With HSE06 hybrid DFT, we obtain for substitutional Zn on the Si site (ZnSi) in barium disilicide (P6/mmm, #191) (1 in 24) a density of states within about 0.4 eV of the Fermi level of 0.367 states/eV per atom.
Calculations on a neutral Ta-on-Zr antisite in ZrTa2C3 (C2/c) (36-atom cell) with r²SCAN+SOC yield a density of states within about 0.4 eV of the Fermi level of 0.280 states/eV per atom.
Calculations on substitutional Hf on the Ni site (HfNi) in CsCl-type nickel monoaluminide (1 in 16) with HSE06 hybrid DFT yield a density of states within about 0.4 eV of the Fermi level of 0.379 states/eV per atom.
With GGA-PBEsol, we obtain for Zr substituting for Ta (4-fold site) in Ta5B2Ge (Fmmm) (1 in 20) a density of states within about 0.4 eV of the Fermi level of 0.389 states/eV per atom.